fluorine-modified amorphous Al2O3 (bare starting surface, 7.2 substitutions/nm², each replacing one O with 2 F), in-plane supercell area: 1.11 nm2 by r2SCAN+rVV10 (remark: a rebuilt layer, which a real surface needn't reach; one patch of a glass that a learned potential made; the slab may be too thin) → mean Bader charge before modification of surface Al bonded to 1 F of the added atoms 2.58 e, ⟨q_Bader⟩ after modification, surface Al coordinated by 1 added F 2.59 e, average initial length of the Al–O back bonds left unbroken by the modification, for surface Al atoms that bond to 1 added F 1.823 Å, final mean length of surviving Al–O back bonds at surface Al coordinated by 1 added F 1.797 Å
OH-covered amorphous HfO2 (6.7 nm⁻²) at a HF coverage of 5.0 nm⁻², in-plane supercell area: 1.20 nm2 by r2SCAN+rVV10 (remark: a rebuilt layer, which a real surface needn't reach; one patch of a glass that a learned potential made) → mean Bader charge before modification of surface O bonded to 1 H of the added atoms -1.30 e, ⟨q_Bader⟩ after modification, surface O coordinated by 1 added H -1.27 e, average initial length of the O–Hf back bonds left unbroken by the modification, for surface O atoms that bond to 1 added H 2.133 Å, final mean length of surviving O–Hf back bonds at surface O coordinated by 1 added H 2.213 Å
amorphous SiO2 with OH (rearranged, 2.8 HF adsorbed per nm²), in-plane supercell area: 1.45 nm2 by r2SCAN+rVV10 (remark: a rebuilt layer, which a real surface needn't reach; one patch of a glass that a learned potential made) → mean Bader charge before modification of surface Si bonded to 1 F of the added atoms 3.35 e, ⟨q_Bader⟩ after modification, surface Si coordinated by 1 added F 3.37 e, average initial length of the Si–O back bonds left unbroken by the modification, for surface Si atoms that bond to 1 added F 1.627 Å, final mean length of surviving Si–O back bonds at surface Si coordinated by 1 added F 1.615 Å
initially clean anatase TiO2(101) after adsorption of 2.6 HF/nm², in-plane supercell area: 1.16 nm2 by r2SCAN+rVV10 → mean Bader charge before modification of surface O bonded to 1 H of the added atoms -1.04 e, ⟨q_Bader⟩ after modification, surface O coordinated by 1 added H -1.22 e, average initial length of the O–Ti back bonds left unbroken by the modification, for surface O atoms that bond to 1 added H 1.829 Å, final mean length of surviving O–Ti back bonds at surface O coordinated by 1 added H 1.994 Å
initially bare wurtzite ZnO(10-10) with 6.0 O/nm² each replaced by 2 Br, in-plane supercell area: 1.34 nm2 by r2SCAN+rVV10 → mean Bader charge before the modification, lifted surface Zn bonded to 3 Br of the added atoms 1.24 e, post-modification mean Bader charge, lifted surface Zn bonded to 3 added Br 1.11 e
hydroxylated MgO(111) surface (13.1 bridging OH per nm²) after adsorption of 1.1 HF per nm², in-plane supercell area: 0.92 nm2 by r2SCAN+rVV10 (remark: a rebuilt layer, which a real surface needn't reach) → mean Bader charge before the modification, lifted surface O bonded to 1 H of the added atoms -1.43 e, post-modification mean Bader charge, lifted surface O bonded to 1 added H -1.22 e
Si(100)-(2×1) with mixed OH/H termination (one OH and one H on every dimer, all OH on a common side of the row) in which 0.8 OH/nm² have been swapped for Cl, in-plane supercell area: 1.18 nm2 by r2SCAN+rVV10 → mean Bader charge before modification of surface Si bonded to 1 Cl of the added atoms 0.89 e, ⟨q_Bader⟩ after modification, surface Si coordinated by 1 added Cl 0.58 e, average initial length of the Si–Si back bonds left unbroken by the modification, for surface Si atoms that bond to 1 added Cl 2.380 Å, mean d(Si–Si) of intact back bonds, post-modification, surface Si with 1 added Cl 2.377 Å
GaN(0001) after 3.8 HCl per nm² adsorb on a surface having three Ga–OH and one Ga–H2O per four top-layer Ga atoms, in-plane supercell area: 1.05 nm2 by r2SCAN+rVV10 (remark: a rebuilt layer, which a real surface needn't reach; the polar slab has an unscreened field; the starting surface has a lower form) → mean Bader charge before modification of surface Ga bonded to 1 Cl of the added atoms 1.74 e, ⟨q_Bader⟩ after modification, surface Ga coordinated by 1 added Cl 1.67 e, average initial length of the Ga–N back bonds left unbroken by the modification, for surface Ga atoms that bond to 1 added Cl 1.948 Å, final mean length of surviving Ga–N back bonds at surface Ga coordinated by 1 added Cl 1.938 Å
reconstructed, initially bare β-Ga2O3(010) surface with 15.3 HCl/nm² adsorbed, in-plane supercell area: 1.37 nm2 by r2SCAN+rVV10 (remark: a rebuilt layer, which a real surface needn't reach) → mean Bader charge before the modification, lifted surface Ga bonded to 2 Cl of the added atoms 1.97 e, post-modification mean Bader charge, lifted surface Ga bonded to 2 added Cl 1.83 e, avg. Ga–O backbond length, pre-modification (only bonds left intact, raised surface Ga with 2 added Cl attached) 1.905 Å, d_avg of uncleaved gallium–oxygen back bonds once the surface is modified (lifted surface Ga carrying 2 added Cl) 1.888 Å
InP(110) (initially clean) + 4.1 HBr(ads) per nm², in-plane supercell area: 1.47 nm2 by r2SCAN+rVV10 → mean Bader charge before modification of surface P bonded to 1 H of the added atoms -0.83 e, ⟨q_Bader⟩ after modification, surface P coordinated by 1 added H -0.14 e, average initial length of the P–In back bonds left unbroken by the modification, for surface P atoms that bond to 1 added H 2.528 Å, final mean length of surviving P–In back bonds at surface P coordinated by 1 added H 2.545 Å
initially clean Cu(111) after adsorption of 13.7 N atoms per nm², in-plane supercell area: 0.66 nm2 by r2SCAN+rVV10 (remark: a rebuilt layer, which a real surface needn't reach) → mean Bader charge before modification of surface Cu bonded to 2 N of the added atoms 0.00 e, ⟨q_Bader⟩ after modification, surface Cu coordinated by 2 added N 0.47 e, average initial length of the Cu–Cu back bonds left unbroken by the modification, for surface Cu atoms that bond to 2 added N 2.513 Å, mean d(Cu–Cu) of intact back bonds, post-modification, surface Cu with 2 added N 2.628 Å
initially clean Ru(10-10) after adsorption of 8.7 O atoms per nm², in-plane supercell area: 0.92 nm2 by r2SCAN+rVV10 (remark: r2SCAN+rVV10's magnetism here may be an artefact) → mean Bader charge before modification of surface Ru bonded to 1 O of the added atoms -0.03 e, ⟨q_Bader⟩ after modification, surface Ru coordinated by 1 added O 0.26 e, average initial length of the Ru–Ru back bonds left unbroken by the modification, for surface Ru atoms that bond to 1 added O 2.642 Å, mean d(Ru–Ru) of intact back bonds, post-modification, surface Ru with 1 added O 2.648 Å